DFT results

When HfZrN2 (Cm) is calculated with GGA-PBE, the ΔHf is -1.8 eV atom⁻¹.
We ran GGA-PBEsol on Cd2SbVAs4 (Pmm2, No. 25) and found that its ΔHf is 0.1 eV atom⁻¹.
When CoNi3Ge2Si2 (Pm, No. 6) is calculated with GGA-PBEsol (remark: doubtful: it includes the strain energy of another functional's geometry), the ΔHf is -0.4 eV atom⁻¹.
We ran r²SCAN on LiCuB2C2 (P-3m1, No. 164) (remark: doubtful: it includes the strain energy of another functional's geometry) and found that its ΔHf is -0.1 eV atom⁻¹.
When Ta4CrC5 (R-3m, No. 166) is calculated with PET-OMat-S (machine-learned potential), the ΔHf is -0.5 eV atom⁻¹.
We ran r²SCAN on BaPd2P2 (P4/mmm, No. 123) and found that its ΔHf is -0.9 eV atom⁻¹.
When TiNbC2 (P4/mmm, No. 123) is calculated with GGA-PBEsol (remark: doubtful: it includes the strain energy of another functional's geometry), the ΔHf is -0.8 eV atom⁻¹.
We ran LAK on YLaAl2O6 (P21/c, No. 14) (remark: doubtful: it includes the strain energy of another functional's geometry) and found that its ΔHf is -3.4 eV atom⁻¹.
We ran PBE+U on Li2Cu4FeO4 (P42/nmc, No. 137) and found that its ΔHf is -1.1 eV atom⁻¹.
We ran GGA-PBE on InSb (Cmcm, No. 63) (remark: doubtful: it includes the strain energy of another functional's geometry) and found that its ΔHf is 0.0 eV atom⁻¹. Experiment gives InSb (F-43m) a formation enthalpy of -7.44 kcal/mol (298 K).
We ran GGA-PBE on In2GaAlO6 (Cm) and found that its ΔHf is -1.8 eV atom⁻¹.
We ran r²SCAN on Pt2Ni3Ge2Si3 (P3m1, No. 156) and found that its ΔHf is -0.1 eV atom⁻¹.
We ran LAK on Ge9Si7 (Cm) (remark: doubtful: it includes the strain energy of another functional's geometry) and found that its ΔHf is 0.0 eV atom⁻¹.
When Hf5ZrCN5 (Cm, No. 8) is calculated with r²SCAN, the ΔHf is -1.8 eV atom⁻¹.
We ran LDA on AuAlO2 (R-3m, No. 166) (remark: doubtful: it includes the strain energy of another functional's geometry) and found that its ΔHf is -2.2 eV atom⁻¹.
When CuSe2 (Pa-3, No. 205) is calculated with PET-OMat-S (machine-learned potential), the ΔHf is -0.1 eV atom⁻¹. When CuSe2 (phase not stated) is measured, the formation enthalpy is -41.2 kJ/mol (298 K).